Compound  System  Theory  Remark  Result
H-terminated Si(100)-(2×1) (one H per dimer atom)  band of the twist of CH2 bonded to C and N (one mode per cell) at the reacting site after the step Si-H* + Hf(NEtMe)4 → Si-NEtMe* + HfH(NEtMe)3, simulation cell of 1.2 nm²  DFT-PBEsol  not checked against measurements; the product may have lower forms; rough, from few k-points  absolute IR intensity A per cell (E ∥ surface, both directions summed) 13 km/mol
HfO$_2$(-111) (monoclinic, hydroxylated, terminal OH 2.3/nm², bridging OH 2.3/nm²)  band of the bend of OH bonded to Hf (one mode per cell) at the reacting site before the step O-H* + Hf(OMe)4 → O-Hf(OMe)3* + MeOH, simulation cell of 1.3 nm²  r2SCAN+rVV10  not checked against measurements  IR intensity per cell with the field normal to the surface 23 km/mol